| formula | symmetry | theory | Young's modulus E [GPa] |
|---|---|---|---|
| Ti5B4C3 | P-3m1 | r²SCAN | 529 |
| PtCo6TiHf6CaSb7As | R3m | r²SCAN | 183 |
| MgSi2P2Cl2 | R-3m | r2SCAN+rVV10 | 54 |
| Sn33AuBa3 | R3m | r²SCAN | 38 |
| Mo7Mn2Zn3Mg3ON14 | P3m1 | r²SCAN | 352 |
| Ir3LaB2 | P6/mmm | r²SCAN | 304 |
| Zn5Be4Fe3Si6O24 | P1 | r2SCAN+U | 131 |
| MoWTiO8 | P2_1 | r2SCAN+rVV10 | 159 |
| Se8S | C2 | r2SCAN+rVV10 | 27 |
| Dy6MgSc2HfS14 | Pm | r2SCAN+rVV10 | 120 |
| NbSiSb | P4/nmm | r²SCAN | 256 |
| Ge4Si5O18 | C2 | r²SCAN | 83 |
| Ta4Cu2O11 | C2/c | r2SCAN+U | 136 |
| MgGaSiAs3 | Cc | r2SCAN+rVV10 | 90 |
| YCBr | C2/m | r2SCAN+D4 | 41 |
| Bi2Tl | P6/mmm | r2SCAN+rVV10 | 34 |